First-principles data

formula; space group; case; theory; remark; result; observed
CsICl₆(112̄0) surface; R3̄m; 10.0-Å-thick slab; DFT-HSE06; -; calculated smallest direct gap 3.117 eV; -
Fe₄Co₇Pt₃; P4mm; Mo_Fe (site 3 of 4), with 12.5% molybdenum; DFT-r2SCAN; -; "density of states within about 0.4 eV of the Fermi level 0.643 states/eV per atom; spin polarisation near the Fermi level -37.74 %; net spin moment of the cell 47.52 μB; largest spin moment on one atom 2.887 μB"; -
Al₅NP₃As(100) surface; Imm2; 3.8-Å-thick slab; DFT-HSE06; -; ionization energy 5.76 eV; -
La₂MnPt₉; P4/mmm; -; DFT-PBEsol; -; "lattice constant a 4.094 Å; lattice constant c 12.13 Å"; -
Y₂GeCl₂; R3̄m; 2D sheet, 3 ML; rVV10; -; ionization energy 4.41 eV; -
La₂FeGe₄(010) surface; Amm2; 8.7-Å-thick slab; DFT-HSE06; doubtful; work function 3.86 eV; -
Ag2Te2Se; P-1; -; DFT-r2SCAN; -; density of states within about 0.4 eV of the Fermi level 0.508 states/eV per atom; -
InGeI₃; Cmcm; V_I× (site 2 of 2), pure-element reservoirs, 30-atom supercell; AM05; doubtful: it includes the strain energy of another functional's geometry; formation energy 2.04 eV; -
SrAu2In; P63/mmc; neutral In-on-Au antisite, 32-atom cell, from the pure elements; r2SCAN+SOC; doubtful: it includes the strain energy of another functional's geometry; formation energy 0.38 eV; -
Mo₂Ir₃Co₃; P6̄m2; Rh_Co, 1 out of 9; r2SCAN+rVV10; -; "density of states within about 0.4 eV of the Fermi level 0.592 states/eV per atom; spin polarisation near the Fermi level -4.95 %; net spin moment of the cell 10.34 μB; largest spin moment on one atom 1.569 μB"; -
Hf₂Pt₂AlSb(110) surface; I4̄2d; 4.4-Å-thick slab; DFT-PBEsol; -; work function 4.17 eV; -
CaCu2P2; I4/mmm; -; BEEF-vdW; -; density of states within about 0.4 eV of the Fermi level 0.285 states/eV per atom; -
ordered Mn₂Ga₀.₅Al₂.₅(100) surface; C2/m; 11.8-Å-thick slab; BLYP; -; "density of states within about 0.2 eV of the Fermi level 0.824 states/eV per atom; spin polarisation near the Fermi level -20.47 %; largest spin moment on one atom 3.340 μB"; -
rock-salt scandium mononitride; -; -; DFT-r2SCAN; -; "longitudinal speed of sound in a polycrystal 10.13 km/s; transverse speed of sound in a polycrystal 6.280 km/s; elastic Debye temperature 914.2 K"; Debye temperature 721 K
Cr₄ZnC₂P; P6̄m2; Al_Zn, 1 out of 4; PET-OMat-S (machine-learned potential); -; substitution energy -0.59 eV; -
La3NiAl5; P-62m; -; PBEsol+DMFT; -; "largest lasting moment of a d shell in the paramagnet 0.046 μB; largest instantaneous moment of a d shell 1.023 μB"; -